AsIn4PSb2 (space group Cm) | r2SCAN | highest zone-centre vibration of the computed cell 301.2 cm⁻¹ | energy of mixing from In2AsSb and In2PSb in the Cm structure 1.626 meV/atom
Cd3HgMgSeTe4 (space group Cm) | HSE06 | highest zone-centre vibration of the computed cell 254.3 cm⁻¹ | energy of mixing from Cd4HgSeTe4 and Mg4HgSeTe4 in the Imm2 structure 5.258 meV/atom
F6NiPt (space group R-3) | PBEsol | highest zone-centre vibration of the computed cell 556.0 cm⁻¹ | largest spin moment on one atom 1.610 μB
MgSi2Y3 (space group P4/mmm) | PET-OMAD-S (machine-learned potential) | highest zone-centre vibration of the computed cell 248.3 cm⁻¹
GaInPSb (space group P222_1) | PBEsol | highest zone-centre vibration of the computed cell 296.4 cm⁻¹
CsF3LiNa (space group I4mm) | PBEsol | highest zone-centre vibration of the computed cell 447.8 cm⁻¹
SrH4O2Cl2 (space group C2/m) | r2SCAN | highest zone-centre vibration of the computed cell 3617 cm⁻¹
Li2TeSeO6F2 (space group Cm) | r2SCAN+D3(BJ) | highest zone-centre vibration of the computed cell 998.6 cm⁻¹ | energy of mixing from LiSeO3F and LiTeO3F in the C2/m structure 3.513 meV/atom
BaSr2Ga3 (space group P-1) | r2SCAN | highest zone-centre vibration of the computed cell 220.6 cm⁻¹ | energy of mixing from BaGa and SrGa in the R-3m structure 2.704 meV/atom
InTe (space group Cm) | r2SCAN+D3(BJ) | highest zone-centre vibration of the computed cell 205.7 cm⁻¹
Al2Co3Mo (space group P4/mmm) | SevenNet-l3i5 (machine-learned potential) | highest zone-centre vibration of the computed cell 375.5 cm⁻¹
Cs2F6KMo (space group Fm-3m) | r2SCAN | highest zone-centre vibration of the computed cell 527.5 cm⁻¹
HfZr2S6 (space group P-31m) | rev-vdW-DF2 | highest zone-centre vibration of the computed cell 326.7 cm⁻¹
AgCaCoGe2 (space group F222) | r2SCAN (remark: doubtful) | highest zone-centre vibration of the computed cell 238.7 cm⁻¹
O2Si (space group C2) | PBEsol | highest zone-centre vibration of the computed cell 1193 cm⁻¹
Cu2NiTa4 (space group Cmmm) | SevenNet-l3i5 (machine-learned potential) | highest zone-centre vibration of the computed cell 310.0 cm⁻¹ | energy of mixing from Ta4Cu3 and Ta4Ni3 in the P6/mmm structure -3.519 meV/atom
AlBaO6SrTa (space group F-43m) | PBEsol | highest zone-centre vibration of the computed cell 816.4 cm⁻¹ | hole mass (harmonic mean over directions) 1.136 m_e | shear modulus (Hill average) 110.5 GPa | Young's modulus (Hill average) 275.2 GPa | Poisson's ratio (Hill average) 0.245 | longitudinal speed of sound in a polycrystal 6.729 km/s
GeO2 (space group I-4m2) | HSE06 | highest zone-centre vibration of the computed cell 984.3 cm⁻¹
Ba3O9Y4 (space group R3) | r2SCAN | highest zone-centre vibration of the computed cell 655.9 cm⁻¹
rock-salt AlSb | PET-OMat-S (machine-learned potential) | highest zone-centre vibration of the computed cell 177.5 cm⁻¹
KLi2LaAs2 (space group C2/m) | PBEsol | highest zone-centre vibration of the computed cell 387.2 cm⁻¹
La4Te2Se2H3F (space group Cm) | HSE06 | highest zone-centre vibration of the computed cell 990.7 cm⁻¹ | energy of mixing from La2TeSeH2 and La2TeSeF2 in the P-6m2 structure 3.263 meV/atom
BaCu2NSi2 (space group Fmmm) | PET-OMAD-S (machine-learned potential) | highest zone-centre vibration of the computed cell 980.3 cm⁻¹
BaO2Sr (space group P4/mmm) | r2SCAN | highest zone-centre vibration of the computed cell 285.7 cm⁻¹
AlCa3Ga2O14Si2Ta (space group C2) | HSE06 | highest zone-centre vibration of the computed cell 1008 cm⁻¹ | energy of mixing from Ca3Ga3Si2TaO14 and Ca3Al3Si2TaO14 in the P321 structure 0.421 meV/atom
Ba2TeBr2 (space group R-3m) | r2SCAN+D3(BJ) | highest zone-centre vibration of the computed cell 127.7 cm⁻¹
Al2MoNi (space group Cmmm) | MACE-MPA-0 (machine-learned potential) | highest zone-centre vibration of the computed cell 300.4 cm⁻¹
CdPb3S3Te (space group Pmmm) | SevenNet-l3i5 (machine-learned potential) | highest zone-centre vibration of the computed cell 211.2 cm⁻¹
K2I2BrCl (space group P1) | PBEsol | highest zone-centre vibration of the computed cell 188.5 cm⁻¹
CaSr3Te4 (space group Cmmm) | PBEsol+D3(BJ) | highest zone-centre vibration of the computed cell 191.6 cm⁻¹
Ba3SiSeS3O (space group R3m) | r2SCAN | highest zone-centre vibration of the computed cell 872.4 cm⁻¹ | energy of mixing from Ba3SiS4O and Ba3SiSe4O in the R3m structure -4.918 meV/atom
AsGaSe3Te (space group P1) | r2SCAN | highest zone-centre vibration of the computed cell 273.8 cm⁻¹